Calculated properties

According to LDA, ordered Si0.5Ge0.5 in P-6m2, #187 has a volume per atom of 21 Å3/atom.

At the PET-OMAD-S (machine-learned potential) level, CuHg7 in Fmmm, #69 (keeping the Ag7Cu lattice) shows a lowest optical phonon frequency at Γ (imaginary shown as negative) of 20.44 cm^-1.

At the PBEsol level, Ti10PbSi in C2/m (remark: doubtful: it relaxed to a cell whose proportions differ from the given one's by over 8%) shows a longitudinal wave speed c_L in a polycrystal of 5.282 km/s, a polycrystalline shear wave velocity of 2.384 km/s and a Debye temperature Θ_D from the average sound velocity of 313.6 K.

At the PET-OMAD-S+D3(BJ) (machine-learned potential) level, ordered Ba0.75Sr0.25C2 in C2, #5 ([100], [010] shear strain component = +1.8%) shows a lowest optical phonon frequency at Γ (imaginary shown as negative) of 50.22 cm^-1.

At the r2SCAN level, AgGaMn2Se4 in I-42m, #121 (keeping the AgCd2GaSe4 lattice) shows a largest on-site spin moment of 4.540 μ_B.

At the HSE06 level, Ga2La in P6/mmm, #191 shows a calculated band-gap energy of 0.0 eV. Experimentally, it has a band gap of 0 eV (a metal, no gap).

According to HSE12, Al3InN5Sc in R3m, #160 has a volume per atom of 12 Å3/atom.

At the SevenNet-l3i5 (machine-learned potential) level, RuTa2 in P4/mmm, #123 (remark: without LO-TO splitting) shows a maximum zone-center phonon frequency (no LO-TO splitting) of 168 cm^-1.

At the r2SCAN level, HNaSn in P21/m, #11 shows a calculated lowest direct band-gap energy E_dir of 0.158 eV.

According to r2SCAN, ordered PbS0.5Se0.5 in I-42d, #122 has a volume per atom of 38 Å3/atom.

At the PBEsol level, NiSi2Sr in R-3m, #166 shows a direction-averaged ρλ of 16.64 10⁻¹⁶ Ω m², an in-plane ρλ product of 14.30 10⁻¹⁶ Ω m², a ρ × λ parallel to the c axis of 24.74 10⁻¹⁶ Ω m², a polycrystalline Poisson's ratio ν (Hill average) of 0.251, a longitudinal wave speed c_L in a polycrystal of 5.865 km/s and a polycrystalline shear wave velocity of 3.380 km/s.

At the N12-SX level, ST12 Ge (biaxially strained by -1.5% in the (001) plane) shows a calculated lowest direct band-gap energy E_dir of 1.072 eV.

According to PBEsol, Cl6CsFrTi in F-43m, #216 has a ΔH_f of -1.9 eV/atom.

At the PBEsol level, KNaO5S2 in P21/m, #11 (remark: doubtful: the cell and its end members may not have kept one structure) shows a ΔE_mix vs. P21/m K2S2O5 and P21/m Na2S2O5 of 18.94 meV per atom.

At the AM05 level, HgS3Te2Zn4 in Imm2, #44 shows a ΔH_f of -0.5 eV/atom.

According to HSE06+D3(BJ), MoS3TaTe in P3m1, #156 has a ΔH_f of -0.9 eV/atom.